HSE06 gives a near-interface O vacancy in SiO2/Si3N4 (interface 1, depth 0.4 Å into a-SiO2, 2 silicon neighbors) (remark: one site in one model; one charge is only metastable; not converged with the cell's size; this method missed its lab check) a transition level above valence band of amorphous Si3N4 (+2/0) of -0.14 eV, a transition level below conduction band of amorphous Si3N4 (+2/0) of 4.58 eV, a transition level above valence band of amorphous SiO2 (+2/0) of 2.28 eV and a transition level below conduction band of amorphous SiO2 (+2/0) of 5.19 eV.